SiMe3(NMe2) adsorbed on α-quartz SiO2(10-10) with 7.6 vicinal silanols per nm², 0.76 intact molecules per nm² by r2SCAN+rVV10 (remark: this method missed its lab check; at best metastable, as a reacted form is lower in r2SCAN+rVV10) → ΔE_ads (negative means binding) -0.95 eV
gaseous Ge(NHMe)(NEtMe), name: (ethylmethylamido)(methylamido)germanium by binary-encounter-Bethe (BEB) theory on Hartree-Fock orbitals with an ωB97M-V threshold (remark: not checked against measurements) → electron-impact ionization rate constant (Maxwellian EEDF, T_e = 2 eV) 8e-16 m³/s, electron-impact ionization rate constant (Maxwellian EEDF, T_e = 3 eV) 5.1e-15 m³/s, electron-impact ionization rate constant (Maxwellian EEDF, T_e = 5 eV) 2.8e-14 m³/s
a shorted capacitor of tetragonal (P42/nmc) ZrO2 (100) between Rh(110) electrodes, 8 cation planes thick, clamped to the polar phase's lattice, pseudocubic indices, fourfold axis in the plane along the polar phase's long axis, fcc Rh strained to fit the film, abrupt single-domain model by RPBE on r2SCAN+rVV10 geometries (remark: not checked against measurements) → energy relative to the same capacitor with the film in the polar phase 26 meV per formula unit, two-interface and field contribution to the energy versus the polar capacitor -0.16 J/m²
HfZrO4 (HZO) (No. 7), F_O–F_O center, polar orthorhombic phase, Hf and Zr in alternate (001) planes, charge -1, spin 1/2, on the O site with 1 Hf and 2 Zr at a mean 2.11 Å and the O site with 1 Hf and 2 Zr at a mean 2.11 Å, about C1 symmetry, nucleus: Zr with 5 O at 2.17 to 2.80 Å and 2 F at 2.20 to 2.32 Å, with the most spin by DD-PBE0 on HSE06 geometries (remark: not checked against measurements; this charge is never the stable one) → ⁹¹Zr nuclear quadrupole coupling constant (NQCC) -16.5 MHz
ZrSi2 (zirconium disilicide) (No. 63), freestanding 3.22-nm-thick (010)-oriented thin film, 21 atomic layers thick, terminated on each side by Si 2.14 Å above the next Zr plane before relaxation, current in the [001] direction at 300 K by r2SCAN (remark: not checked against measurements) → ballistic conductance per width G/W at -0.2 eV relative to the Fermi level 17.3 G₀/nm, ballistic conductance per width G/W at -0.1 eV relative to the Fermi level 17.0 G₀/nm, ballistic conductance per width G/W at +0.1 eV relative to the Fermi level 16.9 G₀/nm, ballistic conductance per width G/W at +0.2 eV relative to the Fermi level 17.4 G₀/nm
β-Ga2O3 (C2/m), F on O's site next to Mg on Ga's site, charge +1, spin 1/2, on the O site with 3 Ga at a mean 1.91 Å and the Ga site with 6 O at a mean 2.00 Å, about C1 symmetry by r2SCAN on HSE06 geometries → spin population summed over all F atoms 0.00 electrons, spin population summed over all Ga atoms -0.02 electrons, spin population summed over all Mg atoms 0.00 electrons, spin population summed over all O atoms 1.02 electrons
OH-terminated amorphous InGaZnO4 (6.9 OH nm⁻²), band of the bend of OH bonded to Ga and In (mixed with the bend of OH bonded to two Zn; the lower in wavenumber of 2 such; one mode per cell) at the reacting site before the step O-SiH3* + H2O → O-SiH2(OH)* + H2 (earlier: SiH3(NiPr2) binds at O-H and loses NiPr2 as HNiPr2), A_cell = 1.2 nm² by r2SCAN+rVV10 (remark: not checked against measurements; one small patch, and a learned potential made the glass) → integrated IR absorption intensity per cell, polarised along the surface normal 3.8 km/mol
zircon-type hafnium silicate, N_O–P_Si center, q = +1, S = 1/2, approximate Cs symmetry by DD-PBE0 on HSE06 geometries → spin population summed over all Hf atoms -0.01 electrons, spin population summed over all N atoms 0.84 electrons, spin population summed over all O atoms 0.16 electrons, spin population summed over all P atoms 0.01 electrons, spin population summed over all Si atoms 0.00 electrons
h-BN (P63/mmc), Al on B's site next to O on N's site, at the measured lattice, charge 0, spin 1/2, about Cs symmetry, nucleus: N with 3 B at 1.44 to 1.47 Å, 1.47 Å from the atom with the most spin, mean of 2 alike by HSE06 → ¹⁴N A-tensor eigenvalue of smallest magnitude 7.78 MHz, principal component of A(¹⁴N) with the second-largest magnitude 8.09 MHz, largest-magnitude principal component of the nitrogen-14 hyperfine interaction 16.2 MHz, core-polarization contribution to the ¹⁴N isotropic hyperfine coupling constant -2.28 MHz
GaMe3 adsorbed on amorphous Si3N4 with 4.3 F and 4.3 NH per nm², 0.86 intact molecules per nm² by rev-vdW-DF2//r2SCAN+rVV10 (remark: not checked against measurements; one small patch, and a learned potential made the glass; the surface is metastable, as it has a lower form) → ΔE_ads (negative means binding) -0.64 eV
gaseous SiMe3Et, name: ethyltrimethylsilane by binary-encounter-Bethe (BEB) theory on G0W0 levels//ωB97X-D3(BJ) (remark: not checked against measurements) → total electron-impact ionization cross section Q_ion(100 eV) 18.6 Å², total electron-impact ionization cross section Q_ion(200 eV) 14.4 Å², total electron-impact ionization cross section Q_ion(500 eV) 8.25 Å², total electron-impact ionization cross section Q_ion(1000 eV) 4.95 Å²
Ni(CO)4* on Ni/Si-terminated NiSi(111) precovered with 5.2 Cl*/nm², lateral cell area: 1.16 nm² by r2SCAN+rVV10//rev-vdW-DF2 (remark: the same calculation in rev-vdW-DF2 missed its lab check on clean surfaces; an adsorbed state may be short-lived) → binding energy to the surface (negative if bound) -0.43 eV
zero-bias MIM junction of FE Hf0.5Zr0.5O2(001) (Pca2_1) with Mo(110) on both sides, 8 cation planes thick, ordered alloy, bcc Mo strained to fit the film, single domain, polarization counted from cubic fluorite, with Ge in place of all the outermost cations at its top interface by r2SCAN+rVV10 (remark: not checked against measurements; an interface reacted; such voltages were far off in lab checks, mostly with the wrong sign) → (φ_n^top − φ_n^bottom)/e at zero displacement field 0.49 V
the aqueous cleavage of the Si-O bond of Si(OH)2F-OH by HO2⁻ (keeping its O-O bond), 3 further explicit waters, etchant at 1 mol/L, associative path by ωB97M-V/SMD//B3LYP-D4 (remark: this method missed its lab check) → ΔE_el(separated reactants → reactant complex) -91.0 kJ/mol, electronic energy of transition state 1 (silicon–oxygen bond formation) referenced to the infinitely separated reactants -63.3 kJ/mol, electronic energy of the intermediate (IM, adduct) relative to the separated-reactant asymptote -94.4 kJ/mol, electronic energy ΔE_el of the second TS (H transfer with rupture of the Si–O bond) referenced to the infinitely separated reactants -28.7 kJ/mol, ΔE_elec of the product complex vs. separated reactants -66.1 kJ/mol
the reaction HCOOH* + F* → HCOO* + HF* on Ir(211) precovered with 12.8 F per nm², 1.09 nm² cell by RPBE//rev-vdW-DF2 (remark: not checked against measurements; the layer rearranges into a higher form than its reference, and a lower one may exist; an adsorbed state may be short-lived) → ΔE_r (each adsorbed species calculated separately) 1.28 eV
MgO (Fm-3m), Al on Mg's site next to interstitial H, charge 0, Cs symmetry, local vibrational mode: the 2nd highest of 4 by r2SCAN → mode kinetic energy fraction on the defect H 0.97, angle of the mode eigenvector to a ⟨110⟩ axis at the defect's hydrogen atom 0 deg
PtAl2 (platinum dialuminide) (No. 225), V_Al–B complex, B coordinated by 3 Pt and 3 Al by r2SCAN+rVV10 on rescaled r2SCAN geometries (remark: not checked against measurements; the lowest interstitial has a host atom off its site, which may take a high barrier to reach; in the undisturbed crystal it would dissolve less, bind to vacancies much more strongly and perhaps move faster) → interstitial B–vacancy binding energy without zero-point correction (positive = attractive) 1.04 eV, B–vacancy binding energy (relative to interstitial B, positive for attraction, with r2SCAN ZPE correction) 1.04 eV
(0001)-oriented wurtzite-phase ZnO, surface-hydroxylated to 5.6 bridging OH groups/nm², surface Zn atom (bonded to 3 O, and to O of the adsorbate; 1.3 Å below the adsorbate-free surface's top heavy atom) beside the adsorbed product of the step O-ZnEt* + H2O2 → O-Zn(OEt)* + H2O (earlier: ZnEt2 binds at O-H and loses Et as C2H6), 0.92 nm⁻² coverage by PBEsol ΔSCF on r2SCAN+rVV10 geometries (remark: its lab check passed, but had no case like this; the slab has an unscreened polarization field; the slab's own field lowers the top's lines by roughly 0.2 eV against the substrate's; the product may have lower forms) → binding energy offset of the zinc 2p3/2 photoemission peak from the substrate's own peak 0.15 eV
the reaction CH3CH2OH* → CH3CH2O* + H* on Rh(111) precovered with 1.9 (MeCp) per nm², 1.57 nm² cell by r2SCAN+rVV10//rev-vdW-DF2 (remark: the same calculation in rev-vdW-DF2 missed its lab check on clean surfaces' barriers; any barrier to entering the layer is left out; the slab's lower magnetic state isn't used) → transition-state energy relative to the gas-phase reactant -0.13 eV
iPrOH adsorbed on hydroxylated monoclinic HfO2(-111), with 2.3 terminal OH, 2.3 bridging OH and 2.3 H2O per nm², 0.76 intact molecules per nm² by rev-vdW-DF2//r2SCAN+rVV10 (remark: not checked against measurements) → ΔE_ads (negative means binding) -1.11 eV
uncoated GaN(10-10) substrate, ordered monolayer of the thiol C6HF5S (R-SH → RS* + H*, R = pentafluorophenyl, H* on a surface anion), 2.43 molecules per square nanometre, with 2 in the computational cell by rev-vdW-DF2 (remark: not checked against measurements) → reaction energy per molecule relative to the uncoated surface and gas-phase molecules (negative = favorable) -3.09 eV, reaction energy per unit area relative to the uncoated surface and gas-phase molecules (negative = favorable) -7.5 eV/nm²
TaN (tantalum nitride) (No. 187), freestanding 3.03-nm-thick (0001)-oriented thin film, 21 atomic planes thick, tantalum outermost on each side by r2SCAN (remark: magnetic here, unlike the bulk, perhaps spuriously) → relaxed interlayer distance between layers 1 and 2 from the top 1.470 Å, relaxed interlayer distance between layers 2 and 3 from the top 1.415 Å, relaxed interlayer distance between layers 3 and 4 from the top 1.453 Å
shorted parallel-plate capacitor made of (0001)-oriented WZ Al0.67Sc0.33N and (111)-oriented, titanium-terminated TiN electrodes, 8 cation planes thick, ordered alloy with zigzag chains of the rarer cation, rock-salt TiN strained to fit the film, abrupt single-domain model, polarized from bottom to top, with one added N atom in the layer of cation plane 5 from the bottom, one per 55 Å², neutral cell by LDA on r2SCAN+rVV10 geometries (remark: not checked against measurements; the electrode is strained by up to 5.6%) → formation energy of the added N, relative to N2 at 0 K, uncorrected 1.83 eV
2-atom Cu cluster on bare C54 TiSi2, (001) face, lowest energy found, reactions with the surface allowed by PBEsol (remark: the same calculation in r2SCAN+rVV10 missed its lab check; it reacts with the surface, and a lower structure may well be missing; the thin slab distorts; the surface is metastable, as it has a lower form) → excess energy per atom relative to the bulk metal -0.46 eV, mean adsorption energy per atom relative to free atoms (positive = exothermic) 4.54 eV
3C-silicon carbide, B_C defect, μ_tot(q = +1) = 2 μB, μ_tot(q = 0) = 1 μB by r2SCAN (remark: one charge would lose its carrier to a band) → ΔQ (+1/0) 0.86 amu^½ Å, maximum ionic displacement between the +1 and 0 charge states 0.08 Å
amorphous In-Ga oxide (In:Ga = 2:1), O atom (neighbours Ga at 1.99 Å (which has 5 O), In at 2.15 Å (5 O), In at 2.22 Å (6 O), In at 2.23 Å (5 O); 2.49 Å from the defect) at an O vacancy holding one H (charge +1; as H on metal; the missing O was bonded to 4 In; nearest metals In at 2.0 Å, In at 2.2 Å, In at 2.3 Å, In at 2.6 Å and In at 3.6 Å) by HSE06 on r2SCAN geometries (remark: such values missed their lab check; a learned potential made the glass) → C_Q (e²qQ/h) of ¹⁷O 2.55 MHz, quadrupolar asymmetry parameter η_Q 0.60
the gas-phase dissociative electron attachment e⁻ + NbF5(SMe2) → NbF4(SMe2) + F⁻ by PBE0-D3(BJ)//ωB97X-D3(BJ) (remark: not checked against measurements) → thermochemical threshold E_th(0 K) 2.01 eV
a-GaZnO (Ga:Zn = 2:1), Ga atom (bonded to 4 O; 3.12 Å from the defect) at an O vacancy (charge 0; the missing O was bonded to 2 Ga and 1 Zn; nearest metals Zn at 1.6 Å, Ga at 1.7 Å, Ga at 2.4 Å, Ga at 3.1 Å and Ga at 3.2 Å) by r2SCAN (remark: such values missed their lab check; a learned potential made the glass) → C_Q (e²qQ/h) of ⁷¹Ga 17.5 MHz, quadrupolar asymmetry parameter η_Q 0.75
Ga7AlAs8 (No. 216), Li_Ga defect, site 24g of an ordered alloy, 4 As neighbours, ⟨d⟩ = 2.46 Å by r2SCAN with HSE06 band edges + a hydrogenic model with r2SCAN's band mass (remark: spin-orbit coupling matters here, and is left out) → (-1/0) defect level above the top of the valence band 0.04 eV, (-1/0) defect level below the bottom of the conduction band 1.45 eV, (-2/-1) defect level above the top of the valence band 0.14 eV, (-2/-1) defect level below the bottom of the conduction band 1.34 eV
a-In–Ga–Zn–O with cation ratio In:Ga:Zn = 2:1:3, O atom (bonded to 3 In and 1 Zn; 3.76 Å from the defect) (the higher in shift of 2 such) at interstitial H (charge -1; as a hydroxyl; nearest metals Zn at 2.3 Å, Zn at 2.4 Å, Ga at 2.7 Å, Zn at 2.9 Å and Ga at 3.0 Å) by r2SCAN (remark: not checked against measurements; a learned potential made the glass; it may ionize in a larger cell; metals trap two of the electrons, and in HSE06 such forms are almost never as stable as charge +1; without the cell's charged background, about 0.2 eV higher per unit of positive charge; with the core hole its sign may differ) → initial-state O 1s core-level binding energy shift relative to the O average in the defect-free film -0.34 eV, O 1s BE shift (initial state only, same atom, defective minus pristine) -0.03 eV
the reaction Mo(PhMe)2* → Mo(cyclo[C(CH2)CHCHCHCHCH])(PhMe)* + H* on Mo(110) precovered with 9.1 O per nm², 1.75 nm² cell by RPBE//rev-vdW-DF2 (remark: the barrier may be too high, as the path starts above the reactants' lowest state; the layer rearranges into a higher form than its reference, and a lower one may exist) → reverse reaction barrier with respect to separately adsorbed products 1.82 eV
gaseous Ta(vinyl)Cl4, name: tetrachloro(vinyl)tantalum by G0W0@ωB97X-D3(BJ)//ωB97X-D3(BJ) (remark: not checked against measurements) → binding energy of occupied level 13 counted down from the HOMO, degenerate levels counted once 16.3 eV, binding energy of occupied level 14 counted down from the HOMO, degenerate levels counted once 19.4 eV, binding energy of occupied level 15 counted down from the HOMO, degenerate levels counted once 24.6 eV, binding energy of occupied level 16 counted down from the HOMO, degenerate levels counted once 24.7 eV, binding energy of occupied level 17 counted down from the HOMO, degenerate levels counted once 25.0 eV, binding energy of occupied level 18 counted down from the HOMO, degenerate levels counted once 25.5 eV